DFT results

When a Pd4PbAs3(1 0 1) slab (Imm2) is calculated with the study of adsorption in HSE06 (starting from r²SCAN's structures), the CO adsorption energy (HSE06) is -0.56 eV.
When a Zr3PtC(1 3 0) slab (Cmcm) (slab: large) is calculated with the study of adsorption in HSE06 (starting from r²SCAN+rVV10's structures), the CO adsorption energy (HSE06) is -2.47 eV.
We ran the study of adsorption in HSE06 (starting from r²SCAN+rVV10's structures) on the (001) surface of Nb4WSe10 (Cmcm) (slab: large) and found that its CO adsorption energy (HSE06) is 0.01 eV.
When a MgSb2Te4(0001) slab (R-3m) is calculated with the study of adsorption in HSE06 (starting from r²SCAN+rVV10's structures), the CO adsorption energy (HSE06) is 0.01 eV.
We ran the study of adsorption in HSE06 (starting from r²SCAN's structures) on a La3B2N5(0 1 0) slab (P21/c) and found that its CO adsorption energy (HSE06) is -1.26 eV.
When a Ca2TiPt7As3(0 0 1) slab (I-4m2) is calculated with the study of adsorption in HSE06 (starting from r²SCAN's structures), the CO adsorption energy (HSE06) is -1.762 eV.
When a CsMo3Cl7(10-10) slab (P-31c) is calculated with the study of adsorption in HSE06 (starting from r²SCAN's structures), the CO adsorption energy (HSE06) is -0.09 eV.
We ran the study of adsorption in HSE06 (starting from r²SCAN+rVV10's structures) on a RbTaCl6(11-20) slab (R-3) and found that its CO adsorption energy (HSE06) is -0.08 eV.
We ran the study of adsorption in HSE06 (starting from r²SCAN's structures) on a β-Al2TiO5(0 1 1) slab and found that its CO adsorption energy (HSE06) is -0.31 eV.
We ran the study of adsorption in HSE06 (starting from r²SCAN's structures) on a ZrGeO4(0 0 1) slab (I41/a) and found that its CO adsorption energy (HSE06) is -0.20 eV.
When a Rb2Te3(2 0 1) slab (Pnma) is calculated with the study of adsorption in HSE06 (starting from r²SCAN+rVV10's structures), the CO adsorption energy (HSE06) is -0.10 eV.
We ran the study of adsorption in HSE06 (starting from r²SCAN's structures) on an Y5NiS4(3 1 -2) slab (C2/m) and found that its CO adsorption energy (HSE06) is -2.172 eV.